A substitutional silicon dopant (Si$_\text{C}$) in a sheet of carbon (under +3.2% of biaxial strain in its plane, 1 in 32) was studied in PBE, where its ionization energy equals 4.62 eV.

NaAgO$_{2}$(100) in C2/m, #12 (5.6 Å film) was studied in PBEsol+D3(BJ), where its ionization energy equals 5.53 eV.